Calculated properties

Task: estimate the GGA-PBEsol result for Mo(110) with 25% of its top-layer atoms replaced by Co (remark: the added element's arrangement is assumed).
Answer: E_vac − E_F 4.54 eV

Q: What does r2SCAN+rVV10 give for Cu(100) with Sn in a quarter of its top layer (remark: the added element's arrangement is assumed)?
A: The E_vac − E_F is 4.59 eV.

In experiments on Ru (hcp, P63/mmc), the work function is 4.71 eV (298 K).
Q: What does GGA-PBEsol give for a ruthenium(3-1-20) slab (P6_3/mmc) (unreconstructed, terrace ending in a close pair of planes, vicinal to (10-10), lowest-energy edge termination in PBEsol, whose least coordinated atom is Ru with 7 neighbours) (remark: not checked against measurements)?
A: The E_vac − E_F is 4.59 eV.

Q: What does rev-vdW-DF2 give for an Al1 Cu1(110) slab (C2/m) (outer planes as cut: Cu/Cu/Al/Cu at depths of 0.0/0.4/0.6/1.0 Å, axes: 12.1 × 4.1 × 6.9 Å) (remark: not checked against measurements)?
A: The E_vac − E_F is 4.62 eV.